Calculated properties

compound & space group & case & theory & remark & result \\
\hline
bare Ru(0001) & - & N atom (in C6H18HfN3; bonded to 2 C and Hf) of the adsorbed product of the step Hf(NMe2)4 → Hf(NMe2)3* + NMe2*, coverage 0.99 per nm² & r2SCAN ΔSCF on r2SCAN+rVV10 geometries & its lab check passed, but had no case like this; the product may have lower forms; the hole is probably overscreened in this small cell & nitrogen 1s electron binding energy below the Fermi level after calibration against a single experimental peak 398.04 eV \\
β-Si3N4(0001) with 6.0 NH2 and 6.0 NH per nm² & - & reaction N-H* + Ta(NtBu)(NEt2)3 → N-Ta(NtBu)(NEt2)2* + HNEt2 (first ligand exchange), 1.50 nm² cell & r2SCAN+rVV10 & not checked against measurements; includes a rearrangement after desorption & desorption energy E_des (gaseous product) -0.43 eV \\
low-density amorphous InGaZnO4 (5.24 g/cm³) & - & Zn atom (bonded to 3 O; to 4 O without the defect; 2.60 Å from the defect) at interstitial H (charge -1; as a hydroxyl; nearest metals Ga at 2.3 Å, Zn at 2.6 Å, Ga at 2.7 Å, Ga at 3.0 Å and In at 3.6 Å) & r2SCAN & not checked against measurements; a learned potential made the glass; metals trap two of the electrons, and in HSE06 such forms are almost never as stable as charge +1; without the cell's charged background, about 0.2 eV higher per unit of positive charge; with the core hole its sign may differ & Zn 1s binding energy shift without final-state effects, relative to the Zn average in the defect-free film 0.69 eV; initial-state chemical shift of the Zn 1s XPS binding energy from the same atom's defect-free value 0.48 eV \\
gaseous InMe(OSiMe3)⁺ & - & singlet, cation of: methyl(trimethylsiloxo)indium & ωB97X-D3(BJ) & - & net Hirshfeld charge on the In atom 0.94 e; Hirshfeld charge of the methyl ligand 0.06 e; Hirshfeld charge on the trimethylsiloxo ligand -0.01 e \\
In-Ga-Zn oxide (amorphous, 2:1:2 metal atomic ratio) & - & O atom (bonded to 3 In and 1 Ga; 2.44 Å from the defect) at interstitial H (charge -1; as H on metal; nearest metals Zn at 1.7 Å, In at 1.8 Å, In at 2.4 Å, In at 3.1 Å and Zn at 3.6 Å) & HSE06 on r2SCAN geometries & such values missed their lab check; a learned potential made the glass; usually not the lowest form at this charge; the sign means little, as η is near 1 & NQCC C_Q for ¹⁷O 3.56 MHz \\
rutile phase of TiO2 & - & (101) film strained 50% of the way to the lattice of RuO2, space group P21/c, the ideal rutile cell's axes, single domain at 0 K and fixed strain & PBEsol & the same calculation in r2SCAN+rVV10 missed its lab check; functionals disagree over twofold along one direction; undoped rutile TiO2 comes out much too soft & mean static dielectric constant ε0 474; out-of-plane ε(0) 780; static relative permittivity along the a axis 388; static permittivity εb 265; static dielectric constant along c 770 \\
SiH3* → SiH2* + H* on the Mo/Si-terminated (110) surface of tetragonal MoSi2 & - & - & RPBE//rev-vdW-DF2 & not checked against measurements & reaction energy with each species adsorbed separately -0.18 eV \\
gas-phase dissociation AlH2(SMe) → AlH(SMe) + H & - & - & CCSD(T)//ωB97X-D3(BJ) & not checked against measurements & bond strength (BDE, 0 K) 3.58 eV \\
elementary step Cp2ScCl_ads + Al(CH3)3_ads → Cp2Sc_ads + Al(CH3)3Cl_ads on the Al/Sc-terminated (111) facet of Al3Sc & - & - & harmonic transition-state theory on RPBE//rev-vdW-DF2 & an adsorbate has partly split; a lower path, on which other bonds change too, may exist; only an estimate, as no saddle converged & log10(k_rev/s⁻¹) at 300 °C, per site at unit coverages 12.0 \\
Mo3Si & Pm-3n & (210) surface, outer planes as cut: Mo/Mo4Si/Mo/Si at depths of 0.0/0.5/1.1/1.6 Å & rev-vdW-DF2 & not checked against measurements & work function 4.59 eV \\
monoclinic ZrO2 & - & Ru at an interstitial site & r2SCAN with HSE06 band edges & a lower state may be missing; such peaks were too low in GaN & luminescence peak if a centre of charge +1 captures a hole radiatively 1.34 eV \\
reaction Ti(CH3)Cl3* + H* → TiCl3* + CH4* on Al-terminated γ-TiAl(110) & - & - & rev-vdW-DF2 & this method missed its lab check; a much lower path may exist & energy barrier measured from the isolated adsorbed reactants 1.46 eV \\
alpha-quartz SiO2 & - & Na at an interstitial site, total magnetic moment 0 μB for q = +1 and 1 μB for q = 0 & HISS & one charge is never the lowest (negative U); such values missed their lab check & vertical absorption energy for exciting an electron from the defect at charge 0 to the conduction band 4.27 eV; Eem for hole capture at q = 0 (vertical, if radiative) 4.71 eV \\
TiN (titanium nitride) & Fm-3m, No. 225 & Mn dopant on a N site & r2SCAN & - & partial charge on manganese from Bader analysis -0.58 e; atomic magnetic moment of manganese 0.0 μ_B; trace of the relaxation volume tensor 10.1 Å^3; nearest Mn–Ti separation 2.09 Å; nearest Mn–N separation 2.18 Å \\
NiSi(010) (clean surface, Pnma indexing, b = shortest axis) & - & Si atom (bonded to H and 3 C) of intact adsorbed SiHMe3, surface concentration Γ = 0.89 nm⁻² & r2SCAN ΔSCF on r2SCAN+rVV10 geometries & its lab check passed, but had no case like this; the thin slab distorts; the surface is metastable, as it has a lower form & silicon 2p3/2 electron binding energy below the Fermi level after calibration against a single experimental peak 100.44 eV; Si 2p3/2 chemical shift referenced to the substrate's own Si 2p3/2 line 0.87 eV; initial-state term of ΔEB(Si 2p3/2) relative to the substrate line -0.54 eV; final-state (screening) contribution to the Si 2p3/2 binding energy shift from the substrate line 1.41 eV \\
amorphous Ga-Zn oxide (Ga:Zn = 2:1) & - & O atom (bonded to 2 Ga and 1 Zn; 3.20 Å from the defect) at an O vacancy holding two H (charge +2; as one H on metal and a hydroxyl; the missing O was bonded to 3 Ga; nearest metals Ga at 1.6 Å, Ga at 2.0 Å, Ga at 2.3 Å, Zn at 3.1 Å and Ga at 3.2 Å) & LAK on r2SCAN geometries & such values missed their lab check; a learned potential made the glass & NQCC C_Q for ¹⁷O 5.84 MHz \\
TiSi2 (titanium silicide) & Fddd, No. 70 & Pt dopant on a Ti site & r2SCAN & not checked against measurements & Pt impurity formation energy, referenced to bulk Pt and bulk Ti 1.31 eV \\
bare Cu(111) & - & reaction [C6H4N3]* + HfCp(NMe2)3 → NMe2* + [C6H4N3]Hf(C5H5)(NMe2)2* (HfCp(NMe2)3 = (cyclopentadienyl)tris(dimethylamido)hafnium) at a full inhibitor layer of benzotriazole (bound by benzotriazole → C6H4N3* + ½ H2; 4.7 per nm²), less one molecule per cell,, 1.48 nm² cell & r2SCAN+rVV10 & not checked against measurements; a higher saddle may lie on the way; a surface atom is drawn up, over an unknown barrier; from a constrained structure, not a true saddle & ΔETS (vs. separated reactants) 1.71 eV; transition-state energy relative to the adsorbed state 2.55 eV \\
bare W(110) & - & H2O adsorbed on a full inhibitor layer of bis(dimethylamino)dimethylsilane (bound by SiMe2(NMe2)2 → SiC4H12N* + C2H6N*; 1.3 per nm²), 1.48 nm² cell, gas at 10 Pa & transition-state theory on r2SCAN+rVV10 & this method missed its lab check on layers' densities and losses & log10 of the fractional coverage of physisorbed or chemisorbed intact molecules in equilibrium with the gas at 250 °C, not counting reactions -8.9 \\
amorphous HfO2 with 6.7 OH per nm² & - & tetrakis(dimethylamido)hafnium adsorbed on a full inhibitor layer of CF3COOH (bound by CF3COOH + OH* → C2O2F3* + H2O; 4.2 per nm²), less one molecule per cell,, 1.19 nm² cell & rev-vdW-DF2//r2SCAN+rVV10 & not checked against measurements; one patch of a glass that a learned potential made & adsorption energy for molecular (undissociated) adsorption, negative if favourable -0.71 eV \\
aqueous acid–base equilibrium [Zr(C2H4NO2)(OH)3(H2O)] ⇌ H⁺ + [Zr(C2H4NO2)(OH)4]⁻ & - & ligand, in any protonation state: glycinate & LC-ωPBE-D3(BJ)/SMD//B3LYP-D4 with no outer waters and a literature proton hydration energy & the same calculation in ωB97M-V/SMD missed its lab check; the method's mean absolute error on like measurements is 4.1 log units & acid dissociation exponent at 25 °C 9.7 \\
amorphous In-Ga-Zn oxide (In:Ga:Zn = 1:2:1) & - & O atom (neighbours Ga at 1.92 Å (which has 5 O), Zn at 1.94 Å (5 O), In at 2.28 Å (5 O), In at 2.29 Å (5 O); 2.97 Å from the defect) at an O vacancy (charge +1; the missing O was bonded to 3 In; nearest metals In at 2.0 Å, In at 2.2 Å, In at 2.8 Å, Ga at 3.3 Å and Ga at 3.9 Å) & LAK on r2SCAN geometries & a learned potential made the glass; this form is never the stable one in HSE06 & local s spin magnetization inside the PAW sphere 0.009 electrons; on-site p spin magnetisation within the PAW radius 0.076 electrons \\
AlH(CH3)2 + RhCl(PF3)2 → AlH(CH3)2Cl + Rh(PF3)2 reaction with all species adsorbed on Al/Rh-terminated RhAl(110) & - & - & optB88-vdW//rev-vdW-DF2 & this method puts whole depositions too far uphill; a bond is so stretched that an adsorbate may be little more than its pieces & reaction energy with each species adsorbed separately -0.86 eV \\
diamond cubic Si & - & H at an interstitial site neighboring Fe at an interstitial site, charge +1, spin 1, about Cs symmetry, nucleus: Si with 4 Si at 2.34 to 2.53 Å and 1 Fe at 2.35 Å, 2.35 Å from the atom with the most spin & r2SCAN on HSE06 geometries & - & spin density integrated over the atom's Voronoi cell 0.018 electrons \\
amorphous In-Zn oxide (In:Zn = 1:2) & - & O atom (neighbours In at 2.16 Å (which has 4 O), In at 2.25 Å (6 O), In at 2.37 Å (6 O), In at 2.44 Å (6 O); 2.66 Å from the defect) at an O vacancy (charge +1; the missing O was bonded to 2 In and 2 Zn; nearest metals In at 1.8 Å, Zn at 2.0 Å, In at 2.6 Å, Zn at 3.0 Å and Zn at 3.0 Å) & LAK on r2SCAN geometries & not checked against measurements; a learned potential made the glass; this form is never the stable one in HSE06 & Fermi contact coupling A_iso of ¹⁷O -40.0 MHz; principal ¹⁷O hyperfine coupling constant of smallest magnitude -23.8 MHz; intermediate-magnitude ¹⁷O A-tensor principal component -24.2 MHz; principal ¹⁷O HFCC (largest in magnitude) -71.9 MHz \\
gas-phase reaction BMe2(iBu) → BMe2 + iBu & - & - & ωB97M(2)//PBE0-D3(BJ) & not checked against measurements & reaction enthalpy for bond cleavage at 298 K 426.9 kJ/mol \\
clean (100) facet of the cubic polymorph of TaN (distorted structure) & - & Al atom (bonded to 3 C, and to N of the surface) of intact adsorbed AlMe3, surface concentration Γ = 0.65 nm⁻² & r2SCAN ΔSCF on r2SCAN+rVV10 geometries & its lab check passed, but had no case like this; the thin slab distorts; the surface is metastable, as it has a lower form; the slab is probably too thin, so it may be 0.4 eV off; its calibration, in a metal, may not carry over & aluminum 2p3/2 electron binding energy below the Fermi level after calibration against a single experimental peak 73.90 eV \\
gaseous GaO(OH)⁺ & - & doublet, cation of: hydroxooxogallium & ωB97X-D3(BJ) & - & minimum center–ligand bond length r(Ga–O) 1.694 Å; longest Ga–O distance from the central atom to a ligand 1.749 Å; angle O-Ga-O 174 degrees \\
isolated system of one neutral rhenium atom and one neutral bismuth atom & - & lowest potential curve found, separated-atom asymptote set to zero & scalar-relativistic ωB97M-V & not checked against measurements; lacks spin-orbit coupling, which matters here & pair potential V(r) at r = 1.2 Å 155.4 eV; pair potential V(r) at r = 1.3 Å 102.8 eV; pair potential V(r) at r = 1.4 Å 68.54 eV; pair potential V(r) at r = 1.5 Å 46.18 eV; pair potential V(r) at r = 1.6 Å 30.33 eV; pair potential V(r) at r = 1.8 Å 11.67 eV \\
SiH4 on the (111) surface of molybdenum & - & - & rev-vdW-DF2 & this method missed its lab check on binding energies; some starts fell apart, so it may be short-lived & adsorption free energy in the harmonic approximation at 200 °C and 10 Pa -0.35 eV; adsorption free energy in the harmonic approximation at 300 °C and 10 Pa -0.13 eV; adsorption free energy in the harmonic approximation at 400 °C and 10 Pa 0.08 eV \\
a 4-atom In cluster on monolayer MoS2 & - & unreacted with the surface & r2SCAN+rVV10 & this method missed its lab check; a larger cell may hold a lower, longer shape & energy of the heaped or upright form less the flat-lying form 0.75 eV \\
interstitial fluorine in amorphous indium gallium zinc oxide (In:Ga:Zn = 2:2:1) & - & mean over 3 sites with 3 In around the defect's anion, Fermi level at the conduction band minimum, against ½F2 & HSE06 & a learned potential made the glass; not checked against measurements & formation energy of the defect in the -1 charge state -3.31 eV \\